1. zinc-blende AlAs (F4̄3m), Sn dopant on an As site (SnAs), q = -1: DFT-r2SCAN on-site force constant of Sn (in any direction) 11.7 eV/Å²
2. zinc indium gallium oxide (ZnInGaO₄) (R3m), Sn dopant on a Zn site (SnZn), ordered structure, +2 charge state: DFT-HSE06 (remark: its small supercell probably lowers the symmetry) on-site force constant of Sn (softest direction) 26.3 eV/Å², on-site force constant of Sn (intermediate direction) 30.4 eV/Å², on-site force constant of Sn (stiffest direction) 30.4 eV/Å²
3. 4H-SiC, Sn dopant on a C site (SnC), polytype 4H, site C_h, charge state 0: DFT-HSE06 (remark: from a small supercell, whose images affect the defect strongly) on-site force constant of Sn (softest direction) 27.4 eV/Å², on-site force constant of Sn (intermediate direction) 28.3 eV/Å², on-site force constant of Sn (stiffest direction) 28.3 eV/Å²
4. zinc-blende BP (F4̄3m), Sn dopant on a B site (SnB), q = +1: DFT-HSE06 (remark: from a small supercell, whose images affect the defect strongly) on-site force constant of Sn (in any direction) 23.4 eV/Å²